Calculated properties

cubic Al1 Ir1 [Pm-3m], free-standing (100) nanofilm (thickness 1.05 nm), 7 atomic layers, symmetric Al termination
functional: RPBE on rescaled r2SCAN geometries
remark: this method missed its lab check on elements' work functions
work function Φ: 4.12 eV

isolated neutral Ni–Tc diatomic system, vs. E_cm, classical scattering on the repulsive part of V(r), lowest state found
functional: scalar-relativistic PBE0
remark: not checked against measurements
cross section for momentum transfer at an energy of 100 eV: 3.71 Å²
cross section for momentum transfer at an energy of 300 eV: 2.39 Å²
cross section for momentum transfer at an energy of 1000 eV: 1.37 Å²
cross section for momentum transfer at an energy of 3000 eV: 0.744 Å²

gas-phase reaction Zr(OtBu)4 + NH3 → Zr(NH2)(OtBu)3 + tBuOH
functional: PBE0-D3(BJ)
remark: not checked against measurements; the saddle lies below the separated products; the barrier from the reactants' complex may be much higher
enthalpy of activation at 298 K (one step, relative to separated reactants): 30.5 kJ mol⁻¹
S(TS) − ΣS(separated reactants) at 298 K and 1 bar, one step: -204 J/(mol K)

the gas-phase silylation SiHCl3 + SiH4 → SiH3SiCl3 + H2
functional: transition-state theory with Eckart tunneling on ωB97M-V//ωB97X-D3(BJ)
remark: not checked against measurements
log10 of the per-collision reaction probability at 100 °C in the high-pressure limit: -44.7
log10 of the per-collision reaction probability at 200 °C in the high-pressure limit: -36.3
log10 of the per-collision reaction probability at 300 °C in the high-pressure limit: -30.6
log10 of the per-collision reaction probability at 400 °C in the high-pressure limit: -26.7

BPSG (Si28B6P4O75 model, Si:B:P = 14:3:2), one HCl molecule, at the limiting constriction of one cell, ringed by 5 Si, 1 B, 1 P and 7 O atoms, centre 2.17 Å from the nearest atom of the unperturbed matrix, nearest contact H–O at 1.82 Å
functional: transition-state theory on r2SCAN+rVV10
remark: not checked against measurements; the glass is a bond-switching model; may hold only below about 10^4 Pa; for the intact gas, which may also react with the glass; uncertain by an order of magnitude or more; a real film may be far more permeable
cell-specific log10 permeability (mol/(m s Pa), dilute gas, T = 25 °C): -32.2

gaseous RuO2Cl2, name: dichlorodioxoruthenium
functional: r2SCAN-D4//ωB97X-D3(BJ)
electronic energy difference (triplet minus singlet): 0.13 eV

aqueous oxidation of the Si-Si bond of Si(OSiH3)3-SiH3 (a cluster model of silicon under its native oxide) by peracetic acid, 3 extra explicit H2O, [etchant] = 1 M, multistep oxidation pathway
functional: ωB97M-V/SMD//B3LYP-D4
remark: this method missed its lab check; in ωB97M-V/SMD it lies below a neighboring minimum, so is no barrier from that side
Gibbs energy of activation for TS1 measured from the separated reactants (Si-O formation and H transfer, 25 °C): 71.4 kJ mol⁻¹

rutile SnO2 [P4_2/mnm], vacant Sn site, charge -2, spin 1, about Ci symmetry, nucleus: Sn with 6 O at 2.06 to 2.08 Å, 3.57 Å from the atom with the most spin, mean of 2 alike
functional: DFT-HSE06
remark: this charge is never the stable one
Voronoi spin population of the atom: -0.001 electrons
net s-electron spin within the atom's projector augmented-wave sphere: -0.001 electrons
PAW-sphere p spin population of the atom: -0.001 electrons

an isolated pair of neutral Br and Y atoms, lowest electronic state found, the interaction energy over the bare nuclei's repulsion
functional: scalar-relativistic r2SCAN
remark: not checked against measurements
screening function at an interatomic distance of 0.7 Å: 0.0238
screening function at an interatomic distance of 0.8 Å: 0.0169
screening function at an interatomic distance of 0.9 Å: 0.0124
screening function at an interatomic distance of 1 Å: 0.00921
screening function at an interatomic distance of 1.1 Å: 0.00682
screening function at an interatomic distance of 1.2 Å: 0.00503

short-circuited Mo(110)/Hf0.5Zr0.5O2(001)/Mo(110) capacitor with a polar Pca2_1 film, 8 cation planes thick, ordered alloy, bcc Mo strained to fit the film, abrupt single-domain model, polarization counted from cubic fluorite, with W in place of all the outermost cations and 1 O added for each outermost cation at its top interface, at the bottom electrode
functional: PBEsol on r2SCAN+rVV10 geometries
remark: the same calculation in r2SCAN+rVV10 missed its lab check; includes any change in the interface's bonding
n-type SBH difference between polarization states (away from minus toward the electrode): 0.18 eV

dissociative attachment process e + TaCl3Br → Br + TaCl3⁻ in the gas phase
functional: CCSD(T)//ωB97X-D3(BJ)
remark: not checked against measurements; a ground state's spin is unsure
thermochemical reaction threshold ΔE(0 K): 2.29 eV

layer of ethylbenzene adsorbed on the Ru(0001) surface, 1.59 nm² cell, PhEt: ethylbenzene
functional: RPBE//rev-vdW-DF2
remark: not checked against measurements; a forced packing, past saturation
E_ads per adsorbate at 3.1 nm⁻² (average, negative = bound): 1.11 eV